DFT results

Within PBEsol, Re_W at the 1/2⟨111⟩ edge dislocation in cubic W (Im-3m, no. 229) (Burgers vector 1/2⟨111⟩, line along ⟨112⟩, glide plane (110), one defect per 7.7 Å of line) is found to have a distance from Re to its nearest atom (at the core) of 2.48 Å, a Löwdin charge of Re (at the core) of 0.18 e, a distance of its best site from the core's centre of 0.7 Å and an excess Voronoi volume of its best site in the clean core of -2.8 %.